DFT results

Mn_Ni at the Σ5(210)[001] STGB in NiAl (CsCl structure), with 2.73 solute atoms per square nanometre | DFT (LDA) | Mn impurity moment 2.78 μ_B
Mn-decorated (11-24)[1-100] symmetric tilt grain boundary in hcp Ru, replacing Ru, 1.55 solute atoms per nm² | DFT-PBEsol | Mn impurity moment 3.04 μ_B
substitutional Mn on Ti sites at the (131) twin boundary in C54 TiSi2, 2.74 nm⁻² solute, setting a < b < c | DFT-r2SCAN (remark: the functionals differ on the solute's moment) | Mn impurity moment 2.26 μ_B
Mn_Si at the Σ9 (221)[1-10] STGB in fluorite-type CoSi2, with 2.36 solute atoms per square nanometre | DFT-PBEsol | Mn impurity moment 1.70 μ_B